Simulation summary

compound & symmetry & case & functional & remark & result \\
\hline
Mo(110) with one in four surface atoms substituted by Pd & - & - & RPBE & the added element's arrangement is assumed & E$_{vac}$ − E$_{F}$ 4.40 eV \\
thermal atomic layer deposition of RuAl on Al-terminated RuAl(100) using Ru$_{3}$(CO)$_{12}$ followed by Al(CH$_{3}$CH(CH$_{2}$)CH$_{3}$)3 & - & doses: 10 Pa for 2 s then 100 Pa for 10 s, with 5 s purges & a mean-field microkinetic model on RPBE//rev-vdW-DF2 (worse than guessing on published processes) & this model missed its lab check; growth from the precursor alone may be false; the model has no sink for the precursor's carbon, so any that stays limits growth; no growth of RuAl, with solid C favoured; that may be false, as this functional puts deposition too far uphill & net growth per cycle (GPC) of Al at 400 °C 0.00 atoms/nm²; net growth per cycle (GPC) of Ru at 400 °C 0.00 atoms/nm² \\
magnesia & Fm-3m, cubic & manganese interstitial, using elemental reference phases for the atomic chemical potentials & DFT-HSE06 & a lower state may be missing; a hybrid suits this metal reservoir poorly; not checked against measurements & defect formation energy with E$_{F}$ halfway between the VBM and CBM 7.69 eV; equilibrium charge state for a mid-gap Fermi level 1 e; defect formation energy at the valence band maximum (q = +3) -0.66 eV; defect formation energy at the valence band maximum (q = +2) 1.18 eV; defect formation energy at the valence band maximum (q = +1) 4.42 eV; defect formation energy at the valence band maximum (q = 0) 10.10 eV \\
B in place of one N atom 2.4 Å below the N-terminated ε-TaN(10-11) surface & - & - & rev-vdW-DF2 & - & height of the boron atom over the uppermost atoms of the pristine surface -2.27 Å; B displacement from the ideal lattice site 0.12 Å; shortest B–Ta distance 2.06 Å; QTAIM charge of B -1.22 e; maximum relaxation distance of any host atom 0.12 Å \\
SiO$_{2}$ model cluster Si(OSiH$_{3}$)(OH)$_{2}$-OSiH$_{3}$ at the second intermediate of its silicon–oxygen bond cleavage by H$_{3}$PO$_{4}$ in aqueous medium & - & 3 further explicit waters, etchant at 1 mol/L, associative path; at this point: adduct & ωB97M-V/SMD//B3LYP-D4 & - & WBI(Si–O_leaving) 0.39; intrinsic atomic orbital (IAO) charge on the Si center 1.88 e; q$_{IAO}$(leaving O) -0.84 e \\
bare (110) face of tungsten & - & reaction HfCp(OMe)3 → Hf(C5H5)(OMe)2* + OMe* (HfCp(OMe)3 = (cyclopentadienyl)trimethoxohafnium) at a full inhibitor layer of acetylacetone (enol) (bound by Hacac → C5H7O2* + ½ H2; 2.7 per nm²), lateral cell area 1.48 nm², under 10 Pa of gas & transition-state theory on optB88-vdW//r2SCAN+rVV10 & not checked against measurements; with estimated vibrations & log10(k/s⁻¹) from the adsorbed state at 250 °C -15.9 \\
outward diffusion of O at the Al-terminated γ-TiAl(110) surface & - & indices of the four-atom cell, 1.5 O atoms/nm², from its most stable site 2.15 to 5 Å deep to that up to 2.15 Å deep & rev-vdW-DF2 & not checked against measurements & overall activation barrier E$_{a}$ (not ZPE-corrected) 1.21 eV; ΔE$_{ZPE}$ (transition state minus initial state) -0.03 eV; ν$_{0}$(300 °C) 8.6e+12 s⁻¹ \\
one N atom replacing one O atom in amorphous In-Ga-Zn oxide (In:Ga:Zn atomic ratio 10:1:1) & - & O site originally coordinated by Zn (2.03 Å) and three In (2.13, 2.16 and 2.37 Å) & DFT-HSE06 & a learned potential made the glass; not checked against measurements, and a related check on crystals missed; one site in one model; includes a lasting rearrangement of the glass & E(+/−) - E$_{VBM}$ 1.57 eV \\
O interstitial at the Σ5 (210)/[001] symmetric tilt GB in Cu3Au-type Al$_{3}$Sc & - & Γ = 1/1.12 atoms/nm² & RPBE & not checked against measurements & ground-state-site segregation energy from an interstitial site in bulk Al$_{3}$Sc (negative if energetically favourable) -0.65 eV \\
(NH$_{2}$ + H)/GaN(10-10) at full coverage (one NH$_{2}$ atop each surface Ga, one H atop each surface N) & - & band of the antisymmetric Ga-N stretch of NH bonded to three Ga (mixed with the skeletal bend at NH bonded to three Ga; skeletal bend at Ga bonded to four N; 11 modes per cell), A$_{cell}$ = 1.0 nm² & r2SCAN+rVV10 & - & d$_{avg}$ of the bonds involved in the stretching mode 1.949 Å; longitudinal interatomic force constant (Cartesian IFC) of the bond 8.7 eV/Å² \\
gas-phase electron-impact dissociative ionization e + AsF$_{3}$ → AsF$_{2}$⁺ + F + 2e & - & - & PBE0-D3(BJ)//ωB97X-D3(BJ) & not checked against measurements & thermochemical threshold E$_{th}$(0 K) 13.98 eV \\
CH$_{3}$CCH* on N/Ti-terminated TiN(100) & - & - & optB88-vdW//rev-vdW-DF2 & the same calculation in rev-vdW-DF2 missed its lab check on binding energies & ΔG of adsorption at 200 °C and a pressure of 10 Pa, harmonic adsorbate model 0.68 eV; ΔG of adsorption at 300 °C and a pressure of 10 Pa, harmonic adsorbate model 0.94 eV; ΔG of adsorption at 400 °C and a pressure of 10 Pa, harmonic adsorbate model 1.20 eV \\